Relaxed structures from a DFT study of these cases:
- (cyclopentadienyl)tris(dimethylamido)hafnium adsorbed on hydroxylated monoclinic HfO2(-111), with 2.3 terminal OH and 2.3 bridging OH per nm²
- the reaction O-H* + HfCp(NMe2)3 → O-Hf(C5H5)(NMe2)2* + HNMe2 (HfCp(NMe2)3 = (cyclopentadienyl)tris(dimethylamido)hafnium) on hydroxylated monoclinic HfO2(-111), with 2.3 terminal OH and 2.3 bridging OH per nm²
- the reaction HfCp(NMe2)3 → Hf(C5H5)(NMe2)2* + NMe2* (HfCp(NMe2)3 = (cyclopentadienyl)tris(dimethylamido)hafnium) on hydroxylated monoclinic HfO2(-111), with 2.3 terminal OH and 2.3 bridging OH per nm²
- the reaction O-H* + HfCp(NMe2)3 → O-Hf(NMe2)3* + CpH (HfCp(NMe2)3 = (cyclopentadienyl)tris(dimethylamido)hafnium) on hydroxylated monoclinic HfO2(-111), with 2.3 terminal OH and 2.3 bridging OH per nm²

They can include metastable forms and reference structures, such as a clean host or a free molecule. Learned potentials proposed many of the starting structures, and made any amorphous part.

A slab (C11H35Hf37N3O78), relaxed in r2SCAN+rVV10 with the first 45 atoms held:
164
Lattice="11.8704 0 0 -4.9449 11.0328 0 0 0 32.5" pbc="T T F"
H 5.751 0.775 6.004
H 0.148 4.439 6
H 6.411 8.122 6.001
O 6.536 0.742 6.556
O 0.933 4.409 6.553
O 7.196 8.091 6.554
H 7.313 2.317 6.789
H 1.708 5.995 6.787
H -3.897 9.674 6.787
O 7.827 3.063 7.194
O 2.221 6.74 7.193
O -3.384 10.418 7.194
O 10.59 0.437 7.717
O 4.985 4.115 7.717
O -0.62 7.793 7.717
O 4.18 0.523 7.891
O -1.425 4.201 7.891
O 4.84 7.878 7.891
O 1.743 1.992 8.309
Hf 9.5 2.307 8.263
O 8.008 5.67 8.308
Hf 3.895 5.984 8.263
O 2.403 9.348 8.307
Hf -1.71 9.662 8.263
Hf 6.26 0.164 8.485
O 8.253 0.694 8.528
Hf 3.756 2.563 8.468
Hf 0.655 3.841 8.484
O 2.648 4.372 8.528
Hf -1.849 6.241 8.467
Hf 6.92 7.519 8.484
O -2.957 8.05 8.527
Hf 4.416 9.918 8.467
Hf 0.508 0.409 8.787
Hf 6.774 4.087 8.787
Hf 1.168 7.764 8.787
O 5.817 2.116 9.188
O 0.213 5.793 9.187
O 6.478 9.47 9.187
O -0.556 2.245 9.378
O 5.71 5.923 9.378
O 0.104 9.6 9.378
O 8.502 3.201 9.728
O 2.897 6.879 9.728
O -2.708 10.556 9.728
O 3.699 2.764 10.435
O -1.907 6.445 10.434
O 4.359 10.121 10.435
O 6.612 0.15 10.789
O 1.008 3.824 10.788
O 7.275 7.502 10.787
O 0.205 0.298 10.938
O 6.471 3.976 10.939
O 0.864 7.658 10.94
Hf 5.49 1.977 11.297
Hf -0.115 5.656 11.295
Hf 6.153 9.332 11.295
Hf -0.27 2.276 11.541
Hf 5.999 5.953 11.545
O 4.224 0.412 11.617
O -1.382 4.09 11.614
O 4.887 7.769 11.62
Hf 0.39 9.636 11.564
O 9.622 1.681 11.672
O 4.022 5.36 11.674
Hf 2.906 7.175 11.748
O -1.583 9.033 11.681
Hf 8.51 3.493 11.753
Hf -2.694 10.845 11.754
Hf 8.36 0.12 11.985
Hf 2.758 3.8 11.982
Hf -2.849 7.471 11.987
O 1.769 1.789 12.351
O 8.038 5.468 12.356
O 2.429 9.154 12.35
O 7.231 1.949 12.514
O 1.631 5.635 12.497
O -3.971 9.305 12.505
O 4.553 3.002 12.85
O -1.057 6.679 12.847
O 5.214 10.366 12.844
O -0.289 2.53 13.573
O 5.989 6.206 13.576
O 0.375 9.9 13.601
O 8.808 3.516 13.923
O 3.203 7.199 13.914
O -2.397 10.869 13.938
O 2.417 3.674 14.067
O -3.182 7.329 14.084
O 3.093 11.017 14.084
Hf 1.468 1.679 14.486
Hf 7.74 5.355 14.511
Hf 2.135 9.032 14.498
O -0.01 5.06 14.745
O 6.261 8.743 14.726
O 5.591 1.39 14.813
Hf 7.588 1.921 14.813
Hf 4.491 3.225 14.813
Hf 1.983 5.606 14.798
Hf -1.111 6.882 14.812
Hf -3.615 9.274 14.807
Hf 5.161 10.562 14.807
O 0.247 0.092 15.014
Hf -1.26 3.462 15.038
O 6.516 3.77 14.993
Hf 5.009 7.146 15.029
O 0.902 7.443 14.989
Hf -0.608 10.809 15.109
O 9.664 1.564 15.424
O 4.053 5.253 15.403
O -1.544 8.897 15.408
O 3.241 1.703 15.519
O -2.343 5.332 15.58
O 3.936 9.014 15.568
O 0.429 2.705 16.101
O 6.679 6.383 16.102
O 1.152 10.033 16.078
H 0.944 3.462 16.488
H 7.199 7.133 16.501
H 1.656 10.775 16.494
O 1.696 5.026 16.736
O 7.947 8.678 16.729
O 7.325 1.35 16.766
H 4.679 0.978 17.281
H 8.148 1.311 17.261
H 2.494 5.001 17.272
H -3.146 8.699 17.295
H 5.456 3.314 17.364
H 1.966 0.749 17.456
H 3.697 3.325 17.738
C 4.115 0.272 17.881
C 2.701 0.204 18.03
C 4.691 3.589 18.122
H 4.74 4.685 18.209
H 0.113 2.804 18.867
C -0.244 10.502 18.896
H 0.817 10.357 19.036
C -2.515 10.391 19.13
H 7.044 2.975 19.229
H 0.415 1.134 19.358
N 4.936 2.927 19.382
H -3.496 10.122 19.493
H 1.546 4.567 19.581
C 0.497 2.171 19.68
C -1.282 9.939 19.659
C 6.236 3.27 19.916
Hf 3.624 1.488 19.991
N 1.864 2.518 20.012
H 6.328 4.354 20.078
C 1.929 3.925 20.389
H -0.167 2.31 20.545
H -1.162 9.286 20.511
H 2.955 4.226 20.609
H 6.396 2.771 20.873
H 1.317 4.126 21.282
H 0.844 10.956 21.518
N 4.165 1.197 21.932
C 5.257 0.354 22.369
H 2.654 2.414 22.74
H 5.99 0.923 22.959
H -0.039 10.558 23.003
C 3.482 1.785 23.069
H 3.074 1.013 23.738
H 4.166 2.405 23.668

A slab (H12Hf36O78), relaxed in r2SCAN+rVV10 with the first 45 atoms held:
126
Lattice="11.8704 0 0 -4.9449 11.0328 0 0 0 32.5" pbc="T T F"
H 5.751 0.775 6.004
H 0.148 4.439 6
H 6.411 8.122 6.001
O 6.536 0.742 6.556
O 0.933 4.409 6.553
O 7.196 8.091 6.554
H 7.313 2.317 6.789
H 1.708 5.995 6.787
H -3.897 9.674 6.787
O 7.827 3.063 7.194
O 2.221 6.74 7.193
O -3.384 10.418 7.194
O 10.59 0.437 7.717
O 4.985 4.115 7.717
O -0.62 7.793 7.717
O 4.18 0.523 7.891
O -1.425 4.201 7.891
O 4.84 7.878 7.891
O 1.743 1.992 8.309
Hf 9.5 2.307 8.263
O 8.008 5.67 8.308
Hf 3.895 5.984 8.263
O 2.403 9.348 8.307
Hf -1.71 9.662 8.263
Hf 6.26 0.164 8.485
O 8.253 0.694 8.528
Hf 3.756 2.563 8.468
Hf 0.655 3.841 8.484
O 2.648 4.372 8.528
Hf -1.849 6.241 8.467
Hf 6.92 7.519 8.484
O -2.957 8.05 8.527
Hf 4.416 9.918 8.467
Hf 0.508 0.409 8.787
Hf 6.774 4.087 8.787
Hf 1.168 7.764 8.787
O 5.817 2.115 9.188
O 0.213 5.793 9.187
O 6.478 9.47 9.187
O -0.555 2.245 9.378
O 5.71 5.923 9.378
O 0.105 9.6 9.378
O 8.502 3.201 9.729
O 2.897 6.879 9.728
O -2.708 10.556 9.728
O 3.702 2.775 10.433
O -1.901 6.452 10.434
O 4.36 10.139 10.437
O 6.618 0.145 10.786
O 1.011 3.823 10.789
O 7.277 7.508 10.784
O 0.204 0.301 10.939
O 6.469 3.979 10.943
O 0.87 7.658 10.939
Hf 5.496 1.973 11.293
Hf -0.112 5.653 11.295
Hf 6.147 9.337 11.294
Hf 6.003 5.959 11.544
Hf 0.395 9.637 11.543
O 4.223 0.409 11.591
Hf -0.269 2.279 11.552
O -1.382 4.092 11.606
O 4.879 7.769 11.59
O 9.628 1.682 11.69
O 4.03 5.351 11.705
Hf 2.91 7.169 11.748
O -1.578 9.039 11.69
Hf 8.508 3.493 11.755
Hf -2.699 10.851 11.751
Hf 8.356 0.129 12.007
Hf 2.755 3.788 11.988
Hf -2.848 7.479 11.983
O 1.767 1.789 12.36
O 8.045 5.477 12.351
O 2.437 9.151 12.357
O 7.236 1.949 12.497
O 1.633 5.628 12.504
O -3.975 9.311 12.503
O -1.045 6.684 12.845
O 4.521 2.934 12.857
O 5.197 10.35 12.854
O -0.267 2.563 13.582
O 6.013 6.286 13.559
O 0.416 9.956 13.575
O 8.831 3.531 13.924
O 3.2 7.21 13.917
O -2.384 10.873 13.921
O 2.428 3.664 14.088
O -3.159 7.353 14.081
O 3.072 11.024 14.131
Hf 1.473 1.684 14.513
Hf 7.747 5.376 14.499
Hf 2.161 9.043 14.491
Hf 4.499 3.215 14.81
O 6.469 3.82 14.789
O 0 5.073 14.754
Hf 1.995 5.606 14.804
Hf -1.101 6.887 14.806
O 6.275 8.75 14.769
Hf -3.609 9.284 14.817
Hf 5.163 10.562 14.817
O 5.646 1.398 14.917
Hf 7.624 1.991 14.856
O 0.261 0.093 14.996
Hf 5.02 7.149 15.039
O 0.916 7.458 15.023
Hf -0.597 10.839 15.036
Hf -1.255 3.469 15.057
O 9.712 1.522 15.364
O 4.068 5.247 15.395
O -1.525 8.933 15.436
O 3.257 1.658 15.567
O -2.329 5.358 15.565
O 3.93 9.001 15.578
O 0.429 2.713 16.111
O 6.688 6.377 16.096
O 1.039 9.98 16.136
H 0.945 3.46 16.51
H 7.206 7.117 16.509
O 1.718 5.036 16.74
O -3.889 8.681 16.74
H 0.803 9.268 16.741
O 7.611 2.409 16.793
H 2.513 4.983 17.277
H -3.101 8.637 17.287
H 8.259 2.005 17.373

A slab (C6H29Hf37N3O78), relaxed in r2SCAN+rVV10 with the first 45 atoms held:
153
Lattice="11.8704 0 0 -4.9449 11.0328 0 0 0 32.5" pbc="T T F"
H 5.751 0.775 6.004
H 0.148 4.439 6
H 6.411 8.122 6.001
O 6.536 0.742 6.556
O 0.933 4.409 6.553
O 7.196 8.091 6.554
H 7.313 2.317 6.789
H 1.708 5.995 6.787
H -3.897 9.674 6.787
O 7.827 3.063 7.194
O 2.221 6.74 7.193
O -3.384 10.418 7.194
O 10.59 0.437 7.717
O 4.985 4.115 7.717
O -0.62 7.793 7.717
O 4.18 0.523 7.891
O -1.425 4.201 7.891
O 4.84 7.878 7.891
O 1.743 1.992 8.309
Hf 9.5 2.307 8.263
O 8.008 5.67 8.308
Hf 3.895 5.984 8.263
O 2.403 9.348 8.307
Hf -1.71 9.662 8.263
Hf 6.26 0.164 8.485
O 8.253 0.694 8.528
Hf 3.756 2.563 8.468
Hf 0.655 3.841 8.484
O 2.648 4.372 8.528
Hf -1.849 6.241 8.467
Hf 6.92 7.519 8.484
O -2.957 8.05 8.527
Hf 4.416 9.918 8.467
Hf 0.508 0.409 8.787
Hf 6.774 4.087 8.787
Hf 1.168 7.764 8.787
O 5.817 2.115 9.188
O 0.213 5.793 9.187
O 6.478 9.47 9.187
O -0.555 2.245 9.378
O 5.71 5.923 9.378
O 0.105 9.6 9.378
O 8.502 3.201 9.729
O 2.897 6.879 9.728
O -2.708 10.556 9.728
O 3.707 2.757 10.435
O -1.91 6.457 10.43
O 4.368 10.15 10.443
O 6.625 0.168 10.817
O 1.012 3.81 10.776
O 7.27 7.522 10.79
O 0.204 0.298 10.946
O 6.476 3.971 10.943
O 0.857 7.657 10.945
Hf 5.497 1.97 11.294
Hf -0.115 5.661 11.288
Hf 6.132 9.352 11.335
Hf -0.264 2.271 11.54
Hf 5.999 5.964 11.53
O 4.22 0.417 11.603
O -1.38 4.094 11.59
O 4.876 7.762 11.591
Hf 0.391 9.655 11.581
O 9.624 1.69 11.7
Hf 8.522 3.518 11.732
O 4.028 5.336 11.665
Hf 2.906 7.149 11.732
O -1.582 9.042 11.696
Hf -2.693 10.843 11.768
Hf 8.405 0.098 12.033
Hf 2.756 3.781 11.977
Hf -2.858 7.488 11.982
O 8.036 5.497 12.331
O 2.442 9.144 12.313
O 1.775 1.779 12.362
O 1.621 5.602 12.476
O -3.98 9.318 12.533
O 7.248 1.961 12.552
O -1.077 6.672 12.84
O 4.56 2.971 12.861
O 5.181 10.315 12.915
O -0.265 2.558 13.561
O 6.006 6.255 13.557
O 0.399 9.953 13.614
O 8.814 3.599 13.875
O 3.203 7.113 13.855
O -2.388 10.876 13.987
O 2.429 3.664 14.068
O -3.183 7.362 14.091
O 3.082 11.02 14.172
Hf 2.121 8.96 14.404
Hf 1.458 1.667 14.506
Hf 7.749 5.402 14.491
Hf 7.614 2.006 14.685
O -0.006 5.08 14.731
Hf 4.494 3.22 14.816
Hf 1.987 5.584 14.777
Hf -1.114 6.906 14.8
Hf -3.625 9.305 14.839
O 5.662 1.403 14.904
O 0.898 7.405 14.917
O 6.252 8.768 14.876
Hf -1.25 3.508 14.999
O 6.518 3.807 14.951
Hf 5.002 7.126 15.025
Hf 5.095 10.557 15.024
O 0.218 0.115 15.057
Hf -0.569 10.854 15.23
O 9.616 1.675 15.345
O 4.07 5.228 15.424
O 3.245 1.702 15.522
O -1.521 8.912 15.451
O 3.863 8.87 15.464
O -2.339 5.361 15.577
O 0.398 2.735 16.104
O 6.689 6.381 16.104
O 1.239 9.794 16.071
H 0.915 3.484 16.496
H 7.201 7.126 16.507
O 1.707 5.06 16.737
O -3.844 8.709 16.783
O 7.478 1.738 16.909
H 8.39 1.923 17.174
H 2.526 4.993 17.236
H -3.005 8.633 17.247
N 4.458 10.647 17.335
H 5.192 2.521 17.404
Hf 2.085 10.822 17.45
N 4.853 0.438 17.498
H 10.12 1.611 17.594
H 4.082 8.58 17.736
H 5.8 9.036 17.792
H 3.544 2.065 17.921
C 4.605 1.795 17.979
C 4.779 9.37 18.022
H -0.719 9.517 18.019
H 11.234 0.381 18.114
C 10.166 0.635 18.079
H -1.984 10.756 18.167
C -0.91 10.555 18.307
H 1.417 8.101 18.664
H 4.923 1.907 19.027
H 9.823 0.728 19.12
H 4.704 9.487 19.11
N 2.02 10.014 19.294
H -0.695 10.653 19.38
C 1.656 8.643 19.584
H 2.48 8.109 20.079
H 7.542 0.777 20.222
H 0.779 8.584 20.244
C 2.343 10.775 20.48
H 3.203 10.353 21.02
H 1.498 10.812 21.183

A slab (C6H29Hf37N3O78), relaxed in r2SCAN+rVV10 with the first 45 atoms held:
153
Lattice="11.8704 0 0 -4.9449 11.0328 0 0 0 32.5" pbc="T T F"
H 5.751 0.775 6.004
H 0.148 4.439 6
H 6.411 8.122 6.001
O 6.536 0.742 6.556
O 0.933 4.409 6.553
O 7.196 8.091 6.554
H 7.313 2.317 6.789
H 1.708 5.995 6.787
H -3.897 9.674 6.787
O 7.827 3.063 7.194
O 2.221 6.74 7.193
O -3.384 10.418 7.194
O 10.59 0.437 7.717
O 4.985 4.115 7.717
O -0.62 7.793 7.717
O 4.18 0.523 7.891
O -1.425 4.201 7.891
O 4.84 7.878 7.891
O 1.743 1.992 8.309
Hf 9.5 2.307 8.263
O 8.008 5.67 8.308
Hf 3.895 5.984 8.263
O 2.403 9.348 8.307
Hf -1.71 9.662 8.263
Hf 6.26 0.164 8.485
O 8.253 0.694 8.528
Hf 3.756 2.563 8.468
Hf 0.655 3.841 8.484
O 2.648 4.372 8.528
Hf -1.849 6.241 8.467
Hf 6.92 7.519 8.484
O -2.957 8.05 8.527
Hf 4.416 9.918 8.467
Hf 0.508 0.409 8.787
Hf 6.774 4.087 8.787
Hf 1.168 7.764 8.787
O 5.817 2.116 9.188
O 0.213 5.793 9.187
O 6.478 9.47 9.187
O -0.556 2.245 9.378
O 5.71 5.923 9.378
O 0.104 9.6 9.378
O 8.502 3.201 9.728
O 2.897 6.879 9.728
O -2.708 10.556 9.728
O 3.707 2.757 10.436
O -1.91 6.457 10.429
O 4.368 10.15 10.443
O 6.625 0.168 10.817
O 1.012 3.81 10.776
O 7.27 7.522 10.79
O 0.204 0.298 10.945
O 6.476 3.971 10.943
O 0.857 7.657 10.945
Hf 5.497 1.97 11.294
Hf -0.116 5.661 11.288
Hf 6.132 9.352 11.335
Hf -0.264 2.271 11.54
Hf 5.999 5.964 11.53
O 4.219 0.416 11.603
O -1.38 4.093 11.59
O 4.876 7.761 11.591
Hf 0.391 9.655 11.581
O 9.624 1.69 11.699
Hf 8.522 3.518 11.732
O 4.028 5.336 11.665
Hf 2.906 7.149 11.732
O -1.582 9.042 11.695
Hf -2.693 10.843 11.768
Hf 8.405 0.098 12.033
Hf 2.756 3.781 11.977
Hf -2.858 7.487 11.982
O 8.036 5.497 12.331
O 2.442 9.144 12.313
O 1.774 1.779 12.362
O 1.621 5.602 12.476
O -3.98 9.318 12.533
O 7.247 1.961 12.552
O -1.077 6.672 12.84
O 4.56 2.971 12.861
O 5.181 10.316 12.914
O -0.265 2.558 13.561
O 6.006 6.254 13.557
O 0.399 9.953 13.613
O 8.813 3.599 13.875
O 3.203 7.114 13.855
O -2.388 10.876 13.987
O 2.428 3.664 14.068
O -3.183 7.362 14.091
O 3.082 11.02 14.171
Hf 2.121 8.96 14.403
Hf 1.458 1.667 14.506
Hf 7.749 5.402 14.491
Hf 7.613 2.005 14.686
O -0.007 5.08 14.731
Hf 4.493 3.22 14.816
Hf 1.986 5.584 14.777
Hf -1.114 6.906 14.8
Hf -3.625 9.305 14.838
O 5.661 1.402 14.903
O 0.898 7.404 14.919
O 6.251 8.768 14.875
Hf -1.251 3.507 14.999
O 6.517 3.807 14.951
Hf 5.002 7.126 15.025
Hf 5.095 10.557 15.023
O 0.218 0.115 15.058
Hf -0.569 10.853 15.23
O 9.615 1.675 15.345
O 4.069 5.228 15.424
O 3.245 1.703 15.523
O -1.521 8.912 15.452
O 3.863 8.87 15.464
O -2.34 5.361 15.577
O 0.397 2.735 16.103
O 6.688 6.381 16.104
O 1.239 9.794 16.07
H 0.915 3.484 16.495
H 7.201 7.126 16.507
O 1.706 5.056 16.735
O -3.845 8.708 16.783
O 7.478 1.733 16.909
H 8.392 1.917 17.17
H 2.524 4.989 17.235
H -3.007 8.633 17.248
N 4.459 10.647 17.335
H 5.19 2.518 17.409
N 4.853 0.435 17.5
Hf 2.085 10.817 17.453
H 10.123 1.61 17.593
H 4.082 8.58 17.738
H 5.801 9.034 17.787
H 3.542 2.059 17.925
C 4.603 1.791 17.983
C 4.78 9.369 18.021
H -0.721 9.512 18.017
H 11.237 0.379 18.108
C 10.17 0.634 18.077
H -1.984 10.751 18.167
C -0.91 10.549 18.307
H 1.388 8.107 18.623
H 4.92 1.9 19.032
H 9.83 0.726 19.119
H 4.71 9.486 19.109
N 2.023 9.997 19.292
H -0.695 10.645 19.38
C 1.65 8.623 19.552
H 2.478 8.067 20.017
H 0.785 8.556 20.228
H 7.585 0.726 20.259
C 2.373 10.721 20.492
H 3.232 10.269 21.01
H 1.537 10.752 21.207

A slab (C9H28Hf37N2O78), relaxed in r2SCAN+rVV10 with the first 45 atoms held:
154
Lattice="11.8704 0 0 -4.9449 11.0328 0 0 0 32.5" pbc="T T F"
H 5.751 0.775 6.004
H 0.148 4.439 6
H 6.411 8.122 6.001
O 6.536 0.742 6.556
O 0.933 4.409 6.553
O 7.196 8.091 6.554
H 7.313 2.317 6.789
H 1.708 5.995 6.787
H -3.897 9.674 6.787
O 7.827 3.063 7.194
O 2.221 6.74 7.193
O -3.384 10.418 7.194
O 10.59 0.437 7.717
O 4.985 4.115 7.717
O -0.62 7.793 7.717
O 4.18 0.523 7.891
O -1.425 4.201 7.891
O 4.84 7.878 7.891
O 1.743 1.992 8.309
Hf 9.5 2.307 8.263
O 8.008 5.67 8.308
Hf 3.895 5.984 8.263
O 2.403 9.348 8.307
Hf -1.71 9.662 8.263
Hf 6.26 0.164 8.485
O 8.253 0.694 8.528
Hf 3.756 2.563 8.468
Hf 0.655 3.841 8.484
O 2.648 4.372 8.528
Hf -1.849 6.241 8.467
Hf 6.92 7.519 8.484
O -2.957 8.05 8.527
Hf 4.416 9.918 8.467
Hf 0.508 0.409 8.787
Hf 6.774 4.087 8.787
Hf 1.168 7.764 8.787
O 5.817 2.116 9.188
O 0.213 5.793 9.187
O 6.478 9.47 9.187
O -0.556 2.245 9.378
O 5.71 5.923 9.378
O 0.104 9.6 9.378
O 8.502 3.201 9.728
O 2.897 6.879 9.728
O -2.708 10.556 9.728
O 3.697 2.761 10.433
O -1.903 6.448 10.433
O 4.362 10.131 10.434
O 6.611 0.144 10.79
O 1.008 3.825 10.784
O 7.28 7.521 10.785
O 0.205 0.295 10.939
O 6.467 3.975 10.941
O 0.864 7.655 10.94
Hf 5.495 1.978 11.294
Hf -0.11 5.652 11.292
Hf 6.144 9.333 11.288
Hf -0.275 2.277 11.544
Hf 6.007 5.957 11.544
O 4.226 0.409 11.619
O -1.383 4.092 11.61
O 4.883 7.77 11.585
Hf 0.388 9.625 11.553
O 9.625 1.679 11.692
O 4.028 5.358 11.689
O -1.596 9.034 11.687
Hf -2.691 10.855 11.741
Hf 8.504 3.513 11.774
Hf 2.915 7.175 11.762
Hf 8.357 0.12 11.987
Hf 2.757 3.799 11.979
Hf -2.854 7.448 11.99
O 8.031 5.486 12.349
O 1.77 1.79 12.352
O 2.428 9.151 12.359
O 7.231 1.948 12.508
O 1.633 5.628 12.5
O -3.985 9.315 12.534
O 4.544 2.995 12.841
O -1.056 6.675 12.844
O 5.204 10.331 12.855
O -0.276 2.552 13.569
O 5.997 6.282 13.557
O 0.369 9.865 13.592
O 8.804 3.511 13.93
O 3.2 7.203 13.931
O -2.392 10.878 13.921
O 2.417 3.66 14.07
O -3.169 7.362 14.099
O 3.085 11.014 14.085
Hf 1.471 1.705 14.5
Hf 2.15 9.016 14.517
Hf 7.67 5.421 14.625
O -0.002 5.063 14.731
Hf -3.627 9.325 14.712
O 5.592 1.373 14.751
Hf 7.593 1.929 14.803
Hf 4.491 3.21 14.8
Hf 1.997 5.611 14.792
Hf -1.102 6.865 14.806
Hf 5.141 10.581 14.812
O 6.296 8.804 14.879
O 0.234 0.132 14.956
Hf -1.275 3.481 15.02
O 6.494 3.741 14.981
O 0.902 7.444 15.022
Hf 5.084 7.109 15.108
Hf -0.579 10.821 15.05
O 9.667 1.568 15.428
O 4.04 5.219 15.397
O -1.559 8.895 15.452
O 3.256 1.673 15.566
O -2.325 5.343 15.589
O 3.925 9.029 15.591
O 6.639 6.332 16.045
O 0.41 2.717 16.109
O 1.09 10.055 16.111
H 0.925 3.482 16.485
H 1.608 10.808 16.502
O 7.307 1.331 16.74
O 1.697 5.014 16.732
H -2.63 8.964 16.833
O -3.56 9.296 16.892
H 2.509 4.957 17.243
H 8.107 1.273 17.271
H 5.157 9.837 17.392
H 4.198 0.682 17.64
H 11.023 1.345 17.764
H 2.845 2.492 18.033
H -1.084 10.103 18.34
C 5.58 10.268 18.29
C 3.799 0.149 18.519
C 10.959 0.564 18.511
H 7.807 7.251 18.705
N 2.436 0.586 18.803
Hf -3.826 10.087 18.759
C 2.396 2.03 18.922
H 1.373 2.392 18.992
H -2.508 6.625 19.231
H 4.486 0.377 19.346
C 8.532 7.28 19.528
C 5.726 9.543 19.5
H 5.487 8.499 19.644
H 2.957 2.374 19.802
N -2.866 8.634 19.777
C 11.381 0.652 19.861
H -0.093 1.529 20.347
H 8.057 6.837 20.415
C 6.252 10.421 20.473
H -0.993 8.086 20.577
C -1.879 8.686 20.83
H -1.554 9.714 21
H 6.49 10.167 21.495
H -2.277 8.296 21.778

A slab (C9H28Hf37N2O78), relaxed in r2SCAN+rVV10 with the first 45 atoms held:
154
Lattice="11.8704 0 0 -4.9449 11.0328 0 0 0 32.5" pbc="T T F"
H 5.751 0.775 6.004
H 0.148 4.439 6
H 6.411 8.122 6.001
O 6.536 0.742 6.556
O 0.933 4.409 6.553
O 7.196 8.091 6.554
H 7.313 2.317 6.789
H 1.708 5.995 6.787
H -3.897 9.674 6.787
O 7.827 3.063 7.194
O 2.221 6.74 7.193
O -3.384 10.418 7.194
O 10.59 0.437 7.717
O 4.985 4.115 7.717
O -0.62 7.793 7.717
O 4.18 0.523 7.891
O -1.425 4.201 7.891
O 4.84 7.878 7.891
O 1.743 1.992 8.309
Hf 9.5 2.307 8.263
O 8.008 5.67 8.308
Hf 3.895 5.984 8.263
O 2.403 9.348 8.307
Hf -1.71 9.662 8.263
Hf 6.26 0.164 8.485
O 8.253 0.694 8.528
Hf 3.756 2.563 8.468
Hf 0.655 3.841 8.484
O 2.648 4.372 8.528
Hf -1.849 6.241 8.467
Hf 6.92 7.519 8.484
O -2.957 8.05 8.527
Hf 4.416 9.918 8.467
Hf 0.508 0.409 8.787
Hf 6.774 4.087 8.787
Hf 1.168 7.764 8.787
O 5.817 2.116 9.188
O 0.213 5.793 9.187
O 6.478 9.47 9.187
O -0.556 2.245 9.378
O 5.71 5.923 9.378
O 0.104 9.6 9.378
O 8.502 3.201 9.728
O 2.897 6.879 9.728
O -2.708 10.556 9.728
O 3.699 2.765 10.433
O -1.902 6.451 10.433
O 4.363 10.134 10.433
O 6.612 0.144 10.791
O 1.009 3.827 10.783
O 7.281 7.522 10.786
O 0.204 0.295 10.941
O 6.467 3.975 10.941
O 0.864 7.655 10.941
Hf 5.496 1.979 11.295
Hf -0.109 5.652 11.292
Hf 6.144 9.332 11.286
Hf -0.274 2.279 11.544
Hf 6.007 5.959 11.544
O 4.226 0.41 11.614
O -1.385 4.093 11.599
O 4.881 7.768 11.573
Hf 0.388 9.625 11.554
O 9.628 1.677 11.703
O 4.03 5.358 11.694
O -1.597 9.035 11.691
Hf -2.691 10.857 11.74
Hf 8.506 3.515 11.774
Hf 2.914 7.175 11.763
Hf 8.356 0.117 11.987
Hf 2.758 3.8 11.979
Hf -2.853 7.449 11.992
O 1.772 1.793 12.348
O 8.03 5.488 12.349
O 2.426 9.15 12.359
O 7.233 1.949 12.508
O 1.632 5.628 12.502
O -3.987 9.318 12.536
O 4.543 2.992 12.843
O -1.057 6.67 12.846
O 5.191 10.304 12.859
O -0.264 2.583 13.563
O 6.003 6.305 13.556
O 0.371 9.87 13.593
O 8.807 3.519 13.929
O 3.203 7.206 13.93
O -2.381 10.887 13.918
O 2.422 3.662 14.072
O -3.17 7.37 14.101
O 3.082 11.013 14.086
Hf 1.476 1.712 14.495
Hf 2.151 9.017 14.518
Hf 7.673 5.427 14.623
O 5.595 1.377 14.748
O 0.003 5.067 14.744
Hf -3.626 9.34 14.702
Hf 7.596 1.934 14.795
Hf 4.491 3.211 14.804
Hf 2 5.613 14.796
Hf -1.101 6.867 14.808
Hf 5.135 10.576 14.811
O 0.22 0.147 14.885
O 6.309 8.813 14.931
Hf -1.271 3.486 15.02
O 6.495 3.746 14.972
O 0.906 7.446 15.024
Hf 5.084 7.112 15.113
Hf -0.574 10.83 15.051
O 9.669 1.569 15.407
O 4.046 5.225 15.398
O -1.548 8.887 15.445
O 3.259 1.672 15.579
O -2.326 5.346 15.589
O 3.925 9.026 15.598
O 6.64 6.33 16.048
O 0.409 2.705 16.108
O 1.091 10.06 16.114
H 0.927 3.464 16.491
H 1.612 10.813 16.501
O 7.312 1.342 16.734
O 1.709 5.005 16.734
H -2.56 9.127 16.774
O -3.462 9.537 16.865
H 10.913 0.751 17.22
H 2.523 4.947 17.241
H 8.108 1.289 17.27
H 4.246 0.636 17.79
H 5.236 9.271 17.987
C 10.987 0.309 18.205
H -1.049 9.953 18.162
H 7.487 7.323 18.41
C 5.68 10.033 18.614
C -0.982 10.962 18.588
H 8.96 6.431 18.735
Hf -3.707 10.062 18.824
H 3.028 2.42 19.052
N 2.719 0.339 19.23
C 8.241 7.132 19.183
C -0.342 0.98 19.319
H 0.04 1.989 19.305
H -0.145 10.937 19.298
N -2.97 8.358 19.611
C 2.87 1.65 19.822
H 7.748 6.618 20.02
C 5.999 9.9 19.99
H -1.169 7.434 20.194
C 11.512 0.093 20.423
H 1.989 1.92 20.401
H 3.738 1.677 20.494
C -1.937 8.113 20.591
H 5.844 9.021 20.596
H -1.454 9.048 20.876
H -0.002 0.306 21.42
H -2.343 7.647 21.5
